Computed values

[rVV10] Hf2Zr3Se10 (C2/m), sheet, 2 layers: theoretical minimum direct band gap = 0.484 eV
[HISS] Bi2S3Sb2Te3 (P2/m), 2D sheet, 1 ML: theoretical minimum direct band gap = 0.831 eV
[HISS] W3Mo2S5Se5 (Cm) (remark: doubtful: the k-points may have missed a band edge, or a crossing of bands): theoretical minimum direct band gap = 2.256 eV
[HISS] BaLa2SnO6 (P21/c), (001) surface, 17.4 Å film: theoretical minimum direct band gap = 4.413 eV
[HISS] I2OTa (C2/m), 2D sheet, number of layers: 2: theoretical minimum direct band gap = 2.371 eV
[HSE06+D3] Hf2S2Se4Ti (C2/m): theoretical minimum direct band gap = 0.988 eV
[LDA] Cd2HgS2Se (100) (Cmc21), 18.9 Å thick layer: theoretical minimum direct band gap = 0.687 eV
[TASK] Sc2InN3 (Cmcm): theoretical minimum direct band gap = 1.786 eV